formula  system  method  remark  result
face-centered cubic Rh  migration of the Mn_Rh–V_Rh pair, path: the lowest for long-range travel  PBEsol  a rival form or path lies close; it may have changed its form; this method missed its lab check  minimum hopping barrier among orientations at ε_biaxial = -2% in the (111) plane 1.833 eV
aqueous cleavage of the Si-O bond of Si(OH)3-OPO(OH)2 (a cluster model of phosphosilicate glass) by HF with H3O⁺  3 further explicit waters, etchant at 1 mol/L, its parts already together, associative path  LC-ωPBE-D3(BJ)/SMD//B3LYP-D4  this method missed its lab check; the change with temperature is unreliable  log10 of the pseudo-first-order Eyring rate constant per bond in s⁻¹ at 80 °C and 1 mol/L preassociated etchant 6.0